DFT results

[DFT-LDA] ordered W0.5Mo0.5S2 in Cmm2, No. 35, two-dimensional (2D) nanosheet, 3-layer-thick film: ionization energy = 5.53 eV
[DFT (PBEsol)] ordered Sn0.25Ge0.75 in Cmcm, No. 63, (001) face, H-terminated 6.3 Å slab: ionization energy = 4.56 eV
[DFT-LDA] RbScTe2 in R-3m, (11-20) surface, 4.3 Å film: ionization energy = 5.00 eV
[HISS] RbLiZnO2 in I-4m2, (100) surface, 7.0 Å film: ionization energy = 5.64 eV
[hybrid DFT (HSE06)] ordered GaAs0.5Sb0.5 in Pmn21, No. 31, (100) face, thickness t = 10.4 Å: ionization energy = 5.09 eV
[r²SCAN+rVV10] BeZnS2, (11-20) film, about 7 Å thick ({110} on the underlying cubic axes), with Se for the outermost S: ionization energy = 6.46 eV
[DFT (r2SCAN)] CsNa2H2F in Immm, No. 71, (010) face, thickness t = 11.5 Å: ionization energy = 4.08 eV
[DFT (PBEsol)] GaAlBAs3 in Cm, (010) surface, 7.5 Å film: ionization energy = 5.07 eV